{"formula": "m-zirconium dioxide", "case": "C_O–Va_O center, most stable geometry for each charge state", "xc": "DFT-HSE06", "remark": "not checked against measurements", "V_rel (q = 0) [Å3]": 4.1, "dE_f/dε for biaxial strain in the (001) plane, tension positive, q = 0 [meV/%]": -53, "strain coefficient of the formation energy for uniaxial stress along [100], tension positive, charge state q = 0 [meV/%]": -31}